First-principles data

r2SCAN run on Pd6SiGe2 (#174) (remark: doubtful: it includes the strain energy of another functional's geometry) finished: energy relative to the composition-weighted average of Pd2Ge and Pd2Si in their P-62m forms = 4.589 meV atom⁻¹